Computed values

crystal & symmetry & system & method & estimated Stokes shift of the Eu²⁺ emission [eV] & est. emission FWHM (Eu²⁺, 300 K) [meV] \\
\hline
K4NaAlS4 & I-4 & - & an estimate of Eu²⁺'s light (r2SCAN+U ΔSCF and a learned potential's force constants) & 0.69 & 323 \\
SrS2 & I4/mcm & - & an estimate of Eu²⁺'s light (r2SCAN+U ΔSCF and a learned potential's force constants) & 0.21 & 177 \\
CaSiN2 & I-42d & - & an estimate of Eu²⁺'s light (r2SCAN+U ΔSCF and a learned potential's force constants) & 0.19 & 178 \\
BaCaSiS4 & Pnma & - & an estimate of Eu²⁺'s light (r2SCAN+U ΔSCF and a learned potential's force constants) & 0.36 & 233 \\
KBa4B3N6 & Im-3m & - & an estimate of the light of Eu²⁺ (r2SCAN+U ΔSCF and a learned potential's force constants) & 0.49 & 283 \\
Sr2MgBr6 & P21/c & - & an estimate of Eu²⁺'s light (r2SCAN+U ΔSCF and a learned potential's force constants) & 0.16 & 153 \\
γ-Ca2SiO4 & - & - & an estimate of Eu²⁺'s light (r2SCAN+U ΔSCF and a learned potential's force constants) & 0.53 & 306 \\
SrHBr & P4/nmm & - & an estimate of Eu²⁺'s light (r2SCAN+U ΔSCF and a learned potential's force constants) & 0.80 & 386 \\
olivine-type Ca2SiS4 & - & site: Ca2 & an estimate of Eu²⁺'s light (r2SCAN+U ΔSCF and a learned potential's force constants) & 0.27 & 208 \\
Ba2SrBr6 & Immm & - & an estimate of Eu²⁺'s light (r2SCAN+U ΔSCF and a learned potential's force constants) & 0.10 & 121 \\
K2NaAlO3 & C2/m & - & an estimate of Eu²⁺'s light (r2SCAN+U ΔSCF and a learned potential's force constants) & 1.14 & 441 \\
CaCN2 & R-3m & - & an estimate of Eu²⁺'s light (r2SCAN+U ΔSCF and a learned potential's force constants) & 0.26 & 227 \\